Calculated properties

Crystal & Symmetry & Case & Method & Remark & ν at 50% cumulative κ_L [THz] & Mean free path below which phonons carry 50% of the heat [nm] \\
\hline
wurtzite AlN & P63mc & Ru on Al's site, charge -2, 3 unpaired electrons, no free-carrier scattering, 1e20 defects/cm³, 300 K, relaxation-time approximation & PBEsol (partly with r2SCAN force constants) + T-matrix and Boltzmann transport & the same calculation in r2SCAN missed its lab check on dopants that give free carriers; the defect's scattering is probably a little low; leaves out scattering by the defect's spin or reorientation & 4.8 & 76 \\
4H-SiC & - & substitutional Cd on the C site (Cd_C), 4H crystal at 300 K, h site of the C sublattice, uncharged defects, spin 2S = 2, n_def = 1×10²⁰ cm⁻³, RTA solution & r2SCAN + T-matrix and Boltzmann transport & this method missed its lab check; leaves out scattering by the defect's spin or reorientation & 3.6 & 220 \\
ZnInGaO4 & R3m, no. 160 & substitutional Sr on the Ga site (Sr_Ga), single-mode RTA at T = 300 K, ordered approximant, net defect charge -1 e, 1×10²⁶ defects/m³, e-ph scattering omitted & r2SCAN + T-matrix and Boltzmann transport & this method missed its lab check on dopants that give free carriers; the defect's scattering is probably a little low; the real, disordered material conducts heat much less well & 1.3 & 230 \\